According to r2SCAN meta-GGA, Si in place of C close to the boundary between the SiO2 film and the 4H-SiC(11-20) substrate (3.8 Å into the 4H-SiC from interface 1, at a site bonded to 4 Si) (remark: one site in one model; shallow levels aren't counted) has a lowest-formation-energy charge state with the Fermi level at the valence band edge of 4H-SiC of 1 e and a thermodynamically stable charge state with the Fermi level at the 4H-SiC CBM of 0.00 e.
At the r2SCAN meta-GGA level, a vacancy of O next to interstitial H in ZrSiO4 in I41/amd (charge +1, Cs symmetry, local vibrational mode: the 2nd highest of 2, a bend or wag of H across its bond to Si, in a phonon gap) (remark: the H fills the vacancy) shows a fractional contribution of the defect's hydrogen atom to the kinetic energy of the mode of 0.88, a kinetic energy fraction of the mode localized on a Si neighbor at 1.52 Å from the defect H of 0.03 and an angle of the mode eigenvector to the crystallographic c axis at the defect's hydrogen atom of 90 °.
According to r2SCAN meta-GGA, substitutional O (OC) in cubic diamond (carbon) (net spin 0 μB at charge 0 and 1 μB at charge -1) (remark: the spin is unsure; may be a broken-symmetry spin state; such values missed their lab check) has a PL band width W(0 K) for electron capture by the 0 state of 0.16 eV and an emission FWHM at 0 K for hole capture in charge state -1 of 0.23 eV.
At the harmonic transition-state theory on rev-vdW-DF2 level, the reaction CH2N(CH2)CH2CH2N* → CH2N(CH)CH2CH2N* + H* on Co/Si-terminated CoSi2(110) (remark: this method missed its lab check on barriers) shows a log10 of the rate constant of the forward reaction in s⁻¹ at 200 °C of 7.9, a log10 of the rate constant of the forward reaction in s⁻¹ at 300 °C of 8.9, a log10 of the rate constant of the forward reaction in s⁻¹ at 400 °C of 9.6 and a log10 of the site-normalized backward rate constant in s⁻¹ at unit coverages, 300 °C of 9.1.
According to HSE06 hybrid DFT, a Ti–Si defect pair (TiAl–SiAl) in 2H-aluminum nitride (charge +1, spin 1/2, about C1 symmetry, nucleus: Al with 4 N at 1.87 to 1.95 Å, 3.17 Å from the atom with the most spin) (remark: the isotropic part lacks core polarization) has a smallest-magnitude principal value of the ²⁷Al hyperfine tensor of 10.6 MHz, an intermediate-magnitude principal value of the ²⁷Al hyperfine tensor of 11.5 MHz and a ²⁷Al principal hyperfine constant Aii (largest in magnitude) of 14.5 MHz.
At the binary-encounter-Bethe (BEB) theory on G0W0 levels//ωB97X-D3(BJ) level, gaseous CHF2Br (name: bromodifluoromethane) (remark: not checked against measurements) shows a total ionisation cross section σ_ion for 12 eV electrons of 0.107 Å², a total ionisation cross section σ_ion for 15 eV electrons of 0.888 Å², a total ionisation cross section σ_ion for 20 eV electrons of 2.37 Å², a total ionisation cross section σ_ion for 30 eV electrons of 4.91 Å², a total ionisation cross section σ_ion for 50 eV electrons of 7.27 Å² and a total ionisation cross section σ_ion for 70 eV electrons of 7.99 Å².
At the PBEsol on HSE06 geometries level, an N vacancy (charge +3; 4.0 Å into the amorphous Si3N4 from the interface at the N face (000-1) of Al0.25Ga0.75N; nearest its centre are Si at 1.7 Å, N at 1.7 Å and N at 2.1 Å) in a stack of Si3N4 on the polar planes of Al0.25Ga0.75N (remark: atoms' shifts narrowly missed their lab check; one small model of the interface) shows a defect-induced initial-state N 1s binding-energy shift for one atom 3.1 Å from the defect center (higher-valued of 2 site types at that distance) of 1.25 eV, a defect-induced Si 2p XPS binding energy shift in the initial-state approximation for the one atom of the lower-valued of 2 types located 3.1 Å from the center of the defect of 0.81 eV, a defect-induced initial-state Si 2p binding-energy shift for one atom 3.1 Å from the defect center (higher-valued of 2 site types at that distance) of 1.27 eV and a defect-induced Si 2p BE shift in the initial-state approximation (one atom, 3.4 Å from the defect center) of 1.69 eV.
At the r2SCAN meta-GGA level, O vacancy with 2 added H atoms near the amorphous La2O3/amorphous SiO2 interface (0.5 Å into the amorphous La2O3 from interface 1) (remark: one site in one model; a nearby site is lower; a lower state of another sort isn't counted; includes a wider rearrangement of the stack; a lower structure may be missing; binding against interstitial H probably comes from the glass's unlike sites, not an attraction; not checked against measurements) shows an interstitial-H binding energy (positive if bound) relative to 2 separate H_i 3.5 Å into amorphous SiO2, Fermi energy at the a-La2O3 gap center of 1.39 eV.
According to HSE06 hybrid DFT, free-standing 2H-WSe2 monolayer with an Re interstitial inside the layer (remark: the same atoms are lower as another defect; not checked against measurements) has a binding energy of the free neutral atom to the sheet (positive if bound) of 0.85 eV.
According to r2SCAN+rVV10, an AbA/BcB/CaC/AbA/BcB/AbA-stacked 6-layer WS2 (sites lettered from the bottom, anions in capitals) has an in-plane lattice constant held at the single-layer value of 3.173 Å, a potential step (top vacuum minus bottom vacuum) of -165.5 mV and a vertical electric polarisation P_2D (upwards taken as positive) of -1.465 pC/m.
According to LAK on r2SCAN geometries, MgZnO2 in space group Pmc2₁ doped to 2.6×10²¹ cm⁻³ with Hf on the Zn sublattice (12.5% of sites) (ordered alloy, periodic array of neutral dopants, at the undoped r2SCAN lattice, no spin-orbit coupling) (remark: not checked against measurements) has a calculated energy gap of the pure host crystal of 2.852 eV.
At the HSE06 hybrid DFT level, Bi on the Ga site (BiGa) in monoclinic gallium oxide (charge +1, spin 1/2, on the Ga site with 6 O at a mean 2.00 Å, about Cs symmetry, nucleus: O with 2 Ga at 1.84 Å and 1 Bi at 2.14 Å, 2.14 Å from the atom with the most spin) shows a p contribution to the site's PAW-sphere spin magnetisation of 0.096 electrons.
According to HSE06 hybrid DFT, a S–O defect pair (SAs–OAs) in zinc-blende gallium arsenide in F-43m, No. 216 (charge +1, spin 1/2, about Cs symmetry, nucleus: S with 4 Ga at 2.44 to 2.50 Å, part of the defect, 2.5 Å from the atom with the most spin) (remark: this charge is never the stable one; the isotropic part lacks core polarization) has an isotropic hyperfine parameter a for ³³S of 25.7 MHz and a uniaxial hyperfine constant (A∥ − a)/2 of sulfur-33 of 4.85 MHz.
At the ωB97M-V//r2SCAN+rVV10 level, the ligand transfer O* + TaF5 → O-TaF4* + F*, which hands F to a top Si atom (originally bonded to 4 O) on amorphous SiO2 with 1.4 free OH groups per square nanometre (1.45 nm² cell) (remark: not checked against measurements; a higher saddle may lie on the way; a lower path may exist; one patch of a glass that a learned potential made; the barrier may be largely the molecule's release from another site; the site is in a strained three-membered ring; the surface is metastable, as it has a lower form) shows an activation energy from the adsorbed state of 1.11 eV, an energy of the transition state relative to the isolated reactants of -0.25 eV and an overall barrier (largest rise from any state to a later one) of 1.11 eV.
According to HSE06 ΔSCF on r2SCAN+rVV10 geometries, a surface O atom (bonded to 4 La; 0.8 Å below the adsorbate-free surface's top heavy atom) beside intact adsorbed acetic acid on bare hexagonal La2O3(0001) (coverage 0.83 per nm²) (remark: its lab check passed, but had no case like this; the substrate's O line converged slowly; at best metastable, as a reacted form is lower; a little less sure, as it converged slowly) has an O 1s CLS relative to the substrate component of -0.08 eV.
At the RPBE//r2SCAN+rVV10 level, the reaction H2O → OH* + H* (dissociative adsorption) on bare Cu(111) (0.88 nm² cell) (remark: r2SCAN+rVV10 missed its lab check on barriers) shows an activation energy from the adsorbed state of 1.44 eV, an apparent activation energy (TS relative to the separated reactants) of 1.51 eV, a reverse reaction barrier of 0.99 eV and an overall energy barrier (largest rise from any state to a later one) of 1.51 eV.
According to ωB97M-V/SMD//B3LYP-D4, the intermediate in the aqueous cleavage of the Si-Si bond of SiH(OH)-SiH2 in the ring SiH(OH)(SiH2)5 (a cluster model of amorphous silicon) by water (3 further explicit waters, in pure water, direct path with no adduct; at this point: with the bond broken and a new group on the center) has a central Si atomic charge (IAO) of 1.25 e and a leaving Si atom charge (IAO) of -0.30 e.
According to rev-vdW-DF2 with HSE06 band edges, Rh on the Ce site (RhCe) in ceria (CeO2) (with the pure elements as reservoirs) (remark: not checked against measurements) has a formation energy with the Fermi level at midgap of 10.97 eV and an equilibrium charge state for a mid-gap Fermi level of 1 e.
According to LAK on r2SCAN geometries, an O atom (bonded to 3 Ga at 1.85 to 1.89 Å) in amorphous oxide of Ga and Zn in the atomic ratio 5:1 (defect-free, quenched sample 3) (remark: such values missed their lab check; a learned potential made the glass) has a ¹⁷O QCC (C_Q) of 6.08 MHz.
According to harmonic transition-state theory on RPBE//rev-vdW-DF2, the reaction Ir(EtCp)(chd)* → Ir(cyclo[C(CHCH3)CHCHCHCH])(chd)* + H* on Ir(211) precovered with 7.7 CO per nm² (1.82 nm² cell, chd: 1,3-cyclohexadiene) (remark: the barrier may be far too high, as the path may not begin at the reactant's lowest pose; may be too fast, as any rise to the separated fragments isn't counted) has a log10 of the unblocked reaction probability per gas-surface encounter at 300 °C (no blocking by the layer) of -51.8.
At the HSE06 hybrid DFT level, Fe on the Y site (FeY) in C-type yttrium oxide (charge +1, spin 2, on the Y site with 6 O at a mean 2.28 Å, about Ci symmetry, nucleus: Y with 6 O at 2.23 to 2.33 Å, 4.01 Å from the atom with the most spin, mean of 2 alike) (remark: hardly checked against measurements for such a metal; the isotropic part lacks core polarization) shows an isotropic part of the ⁸⁹Y hyperfine tensor of -0.45 MHz and a ⁸⁹Y dipolar hyperfine coupling constant T (A∥ = A_iso + 2T) of -0.13 MHz.
According to r2SCAN meta-GGA, InSb (F-43m) with Ge on 6.25% of the Sb sites (9.0×10²⁰ cm⁻³) (periodic array of neutral dopants, at the undoped r2SCAN+rVV10 lattice, no spin-orbit coupling) (remark: the same calculation in HSE06 missed its lab check) has a calculated Eg(doped) − Eg(undoped), taken between host-like band edges of -0.060 eV.
At the RPBE on rescaled rev-vdW-DF2 geometries level, Ni substituted for one Si atom in the top plane of the Si-terminated C49-TiSi2(021) surface (axes a < c < b, Ni relaxes off the site) (remark: the same calculation in rev-vdW-DF2 missed its lab check on pure metals; the real surface would probably be partly covered by its own adatoms; reference state: not fully relaxed) shows a seg. energy (ref. like site at depth 5.4 Å, negative favors this site) of -0.05 eV.
According to HSE06-D3(BJ)//r2SCAN+rVV10, the etch step CF3I(g) → CF3 (on 1 O and 2 Sr) + I (on 2 Sr), with the surface's Ti-O, Sr-O and Sr-O parted (CF3I breaking its C-I bond) on bare tetragonal SrTiO3(001), SrO-ended (1.21 nm² cell) (remark: not checked against measurements) has a binding energy of the reactant on the surface before reaction (negative if bound) of -1.08 eV and an E(product) − E(separated reactants) of -3.96 eV.
At the r2SCAN with half a core hole level, an O atom (of a hydroxyl; neighbours Zn at 2.04 Å (which has 6 O), Zn at 2.06 Å (4 O), In at 2.24 Å (6 O); H at 0.975 Å; 0.98 Å from the defect) at interstitial H (charge +1; as a hydroxyl; nearest metals Zn at 2.4 Å, Zn at 2.5 Å, Ga at 2.6 Å, In at 2.8 Å and Zn at 2.8 Å) in InGaZnO4 (amorphous, quench rate = 270 K/ps) (1 eV broadening, energy scale calibrated to ZnO's measured peak) (remark: such values missed their lab check; a learned potential made the glass; includes a lasting rearrangement of the glass) shows a leading-edge position of the O K-edge XAS at σ_abs = 0.25 Mb of 534.14 eV, an O K-edge XAS centroid (528–548 eV) of 540.06 eV, a location of the 1st of 3 maxima in the O K-edge absorption cross-section of 538.1 eV, an O K-edge absorption peak energy (2nd of 3 peaks) of 539.6 eV and a photon energy at the 3rd of 3 O K-edge absorption maxima of 543.0 eV.
At the optB88-vdW//rev-vdW-DF2 level, MoOCl3 adsorbed on the Mo(110) surface precovered with 10.7 × 10^14 NH/cm² (1.12 nm² cell) (remark: the same calculation in rev-vdW-DF2 missed its lab check on clean surfaces; the layer rearranges into a higher form than its reference, and a lower one may exist; it may split as it lands; an adsorbed state may be short-lived) shows a weakening of adsorption relative to the clean surface (positive if weaker) of 2.45 eV.
At the rev-vdW-DF2 level, an ordered monolayer of the phosphonic acid C4H11O3P (R-PO(OH)2 → RPO3H* + ½ H2, R = butyl) on clean Ti(0001) single-crystal surface (3.37 molecules per nm², 1 per cell) (remark: this kind of calculation missed its lab check; r2SCAN+rVV10's magnetism here may be an artefact; such changes were mostly too negative; a packing that reacted further is lower, so the layer may not last; without spin, though the layer may be magnetic) shows a work function change upon coating of -1.89 eV.
At the r2SCAN meta-GGA level, Ni on In's site at the P core of the 90° Shockley partial in InP in F-43m (Burgers vector 1/6⟨112⟩, line along ⟨110⟩, glide plane (111), core structure: glide set, with the double-period reconstruction, one defect per 16.7 Å of line) (remark: not checked against measurements; includes the potential of a charged line, which depends on the cell) shows a Fermi level above the bulk VBM at which the defect at the core changes between charge states -1 and -2 of 0.83 eV.
At the r2SCAN meta-GGA level, wurtzite GaN with Mg on 8.33% of the cation sites and Si on 8.33% of the cation sites ((0001) film at +2% biaxial strain, one quasi-random Ga40Mg4Si4N48 cell, single domain) (remark: not checked against measurements) shows an elastic constant C11 of 313 GPa, an elastic constant C12 of 98 GPa, an elastic constant C13 of 88 GPa, an elastic constant C33 of 336 GPa and an elastic constant C44 of 98 GPa.
At the r2SCAN meta-GGA level, Au on the Ti site (AuTi) in tetragonal lead titanate in P4mm, No. 99 shows a QTAIM charge of the Au atom with the defect in the +1 charge state of 1.75 e, a QTAIM charge of the Au atom with the defect in the 0 charge state of 1.44 e, a QTAIM charge of the Au atom with the defect in the -1 charge state of 1.26 e and a QTAIM charge of the Au atom with the defect in the -3 charge state of 0.43 e.
According to r2SCAN+rVV10//rev-vdW-DF2, the elementary step Hf(NH2)Br3* + H* → Hf(NH2)Br2* + HBr* on Hf/N-terminated HfN(100) (remark: the same calculation in rev-vdW-DF2 missed its lab check; a lower path, on which other bonds change too, may exist; freeing the products takes more than this barrier; a reactant or product has no intact minimum) has an activation barrier with respect to the separately adsorbed reactants of 3.61 eV.
At the r2SCAN-D4//ωB97X-D3(BJ) level, the product complex of the gas-phase ligand exchange Cu(acac)2 + AlI3 → Cu(acac)I + Al(acac)I2 (doublet; acac: acetylacetonate) (remark: not checked against measurements) shows an enthalpy at 298 K with respect to the infinitely separated reactants of -189.0 kJ/mol.